Calculated properties

Compound; System; Method; Remark; Result
the reaction Cu(hfac)(vtms)(g) + 7/2 [AlH(CH3)2]2(g) → CuAl2(s) + Al(hfac)(CH3)2(g) + 4 Al(CH3)3(g) + vtms(g) + 7/2 H2(g); hfac: hexafluoroacetylacetonate, vtms: vinyltrimethylsilane, SiC5H12; r2SCAN+rVV10//rev-vdW-DF2; this method missed its lab check, putting depositions too far uphill; "ZPE-uncorrected reaction energy (electronic energies only) 0.06 eV; reaction free energy ΔG(T = 200 °C, p_i = 1 bar for each gas) -3.63 eV; reaction free energy ΔG(T = 300 °C, p_i = 1 bar for each gas) -4.34 eV; reaction free energy ΔG(T = 400 °C, p_i = 1 bar for each gas) -5.05 eV"
SiF3CH3 adsorbed on Ni/Si-terminated NiSi(010) (axes b < a < c); -; rev-vdW-DF2; -; "C-H bond length of the adsorbed species 1.10 Å; C-Si bond length of the adsorbed species 1.83 Å; maximum Si–F bond distance in the adsorbate 1.60 Å"
gas-phase dissociative electron attachment e⁻ + Zr(allyl)Cl3 → Zr(allyl)Cl2 + Cl⁻; -; CCSD(T)//ωB97X-D3(BJ); not checked against measurements; thermodynamic threshold (T = 0 K) 0.89 eV
amorphous phase of In-Ga-Zn-O with 1:1:2 cation stoichiometry; "In atom (bonded to 6 O; 3.72 Å from the defect) at an O vacancy holding one H (charge -1; as H on metal; the missing O was bonded to 1 In and 3 Zn; nearest metals Zn at 1.7 Å, In at 1.8 Å, Zn at 2.2 Å, Zn at 2.5 Å and Zn at 3.5 Å)"; r2SCAN meta-GGA; "such values missed their lab check, which had only other elements; a learned potential made the glass; it may ionize in a larger cell; metals trap two of the electrons, and in HSE06 such forms are almost never as stable as charge +1"; "¹¹⁵In quadrupole coupling C_Q (eQV_zz/h) -328 MHz; electric field gradient asymmetry parameter 0.84"